Simulation summary

When triclinic PtSe2I6 [P-1, #2] (in the PtSe2Br6 lattice) is calculated with PET-OMat-S+D3(BJ) (machine-learned potential), the lowest zone-centre optic mode frequency (negative when imaginary) is 16.19 cm-1.
We ran r2SCAN meta-GGA on Rb3AsSe4 [I-43m] and found that its ΔHf is -0.96 eV per atom.
We ran HSE06 hybrid DFT on orthorhombic KAu2PSe4 [I222, #23] (pressure: 1.5 GPa) and found that its cell parameter a is 6.426 angstrom, its b-axis length is 8.051 angstrom, its unit-cell edge length c is 8.367 angstrom, its ρ is 5.983 g/cc and its average nearest-neighbor distance ⟨dNN⟩ is 2.428 angstrom.
When B1 barium monoxide (+2.4% strain along the [001] axis, no transverse cell relaxation) is calculated with rigid-ion Morse (force field), the strain energy per atom is 4.668 meV per atom and the applied uniaxial stress (σ > 0 for tension) is 2.848 GPa.
We ran DFT (PBEsol) on tetragonal barium aluminum niobate (Ba2AlNbO6) [P4/mmm, #123] and found that its bulk elastic modulus is 169 GPa.
When SrTlClBr2 [P21/m] is calculated with r2SCAN meta-GGA, the ρ is 4.622 g/cc, the average nearest-neighbor distance ⟨dNN⟩ is 3.061 angstrom, the cell parameter a is 7.678 angstrom, the b-axis length is 4.755 angstrom, the unit-cell edge length c is 9.593 angstrom and the ∠(a, c) of the conventional cell is 91.62 deg.
When IrPtCu2Al4 [Cmm2] is calculated with DFT (PBEsol), the lowest zone-centre optic mode frequency (negative when imaginary) is 47.80 cm-1.
We ran MS-B86bl on Mn2FeSn [F-43m] (remark: doubtful: it includes the strain energy of another functional's geometry) and found that its ΔHf is 0.12 eV per atom.